Simulation summary

Q: What does DFT-r2SCAN give for VZn2In (P4/mmm)?
A: The average interband ε₂ between 800 and 2500 nm is 26.